First-principles data

| formula | symmetry | case | functional | remark | result |
|---|---|---|---|---|---|
| PtCo2CuRu4 | P4mm | - | PBEsol | - | volume 12.6 Å³/atom |
| InLaMgZn2 | I-4m2, #119 | Ge_In center, 1 of 5 replaced | PBEsol | - | substitution energy -0.21 eV |
| LiPbYb | - | film, in (11-20) orientation,, ~10 Å thick | BEEF-vdW | - | work function 3.71 eV |
| Ga2In3P2Sb3 | Cm, #8 | neutral Ga_P center (next to 4 In), supercell of 30 atoms | r²SCAN | - | mean outward shift of the defect site's first shell of neighbours 0.004 Å; largest shift of a host atom 0.065 Å |
| Sn2InSbTe5 | P21 | - | HSE06 | - | calculated smallest direct gap 1.373 eV |
| Cu4Ge2Mn3 | - | film, in (10-10) orientation,, thickness t ≈ 12 Å (ordered-cell indices), Ni substitution at the outermost Cu sites | HSE06 | doubtful | work function 4.39 eV |
| PdRuZr2 | P4/mmm, #123 | neutral V_Ru center, 32 atoms per supercell, pure elements as reference | HSE06 | doubtful: it includes the strain energy of another functional's geometry | formation energy 2.17 eV |
| Al3NiRh2 | P4/mmm, #123 | neutral V_Al center (14-fold site), supercell of 24 atoms | r2SCAN+rVV10 | - | density of states within about 0.4 eV of the Fermi level 0.303 states/eV per atom |
| SrTaF7 | P21/m | (010) surface, 14.4 Å film | r²SCAN | - | electron affinity 3.69 eV |
| BeY3CrS7 | P63 | Sb substituting for S (site 2 of 3), 1 in 14 | PBEsol | not the ground state | net spin moment of the cell 5.011 μB; largest spin moment on one atom 2.580 μB |
| BiPdTi6 | Pm-3, #200 | neutral V_Ti center, supercell of 32 atoms | r2SCAN+SOC | - | density of states within about 0.4 eV of the Fermi level 1.137 states/eV per atom |
| Al4IrNi2Ru | R-3m, #166 | Pt_Ir center, 1 of 4 replaced | r²SCAN | - | lattice constant a 4.153 Å; lattice constant c 20.39 Å; mean distance from the doped site to its 8 nearest neighbours 2.572 Å; change in volume per atom 0.457 % |
| K2Ni3S4 | Fddd | (010) surface, 5.0 Å film | r²SCAN | - | mean distance to the nearest neighbour 2.339 Å; distance between the film's outermost nuclei 3.581 Å; shortest distance between two atoms 2.093 Å |
| BPt2 | P6_3/mmc, #194 | Zr_Pt center, 1 of 16 replaced | SOGGA | - | density of states within about 0.4 eV of the Fermi level 0.420 states/eV per atom |
| SrPt3Ga2 | P6/mmm | - | SG4 | - | density of states within about 0.4 eV of the Fermi level 0.297 states/eV per atom |
| BiBr6CsGe(11-20) surface | P312, #149 | 14.5 Å thick film | HSE12s | - | electron affinity 3.51 eV |
| AgAu6Sr2Zn | C2/m, #12 | - | r2SCAN+rVV10+SOC | - | density of states within about 0.4 eV of the Fermi level 0.350 states/eV per atom |
| B4CrTa(11-20) surface | P6/mmm, #191 | 9.2 Å thick film | PBEsol | - | surface energy 2.99 J/m2 |
| PbTe3(100) surface | P4/nmm, #129 | 6.7 Å thick film | r²SCAN | - | surface energy 0.27 J/m2 |
| Mg3Rh4V(110) surface | P4/mmm, #123 | 10.8 Å thick film | r²SCAN | - | calculated band gap 0.00 eV |
| Mo3Se7TaTe | P1, #1 | Sb_Se center (site 1 of 7), 1 of 14 replaced | r2SCAN+D3(BJ)-ATM+SOC | - | density of states within about 0.4 eV of the Fermi level 0.457 states/eV per atom |
| Ga4LaY3 | P4/mmm, #123 | Pb_Ga center, 1 of 16 replaced | r2SCAN+rVV10+SOC | - | substitution energy 0.32 eV |
| HfSe8V2Zr | C2/m, #12 | - | r²SCAN | doubtful: it includes the strain energy of another functional's geometry | formation energy -1.15 eV/atom |
| C15 TaV2 | Fd-3m | Sc substituting for Ta, 1 in 8 | r²SCAN | - | lattice constant a 7.131 Å; mean distance from the doped site to its 16 nearest neighbours 3.035 Å; change in volume per atom 1.254 % |